Simulation summary

Q: What does DFT-r2SCAN give for NaAuIn2(100) in Cmcm (outermost layer NaAuIn2, subsurface NaAuIn2)?
A: The mean of the two principal surface stresses (tension positive) is 0.3 N/m.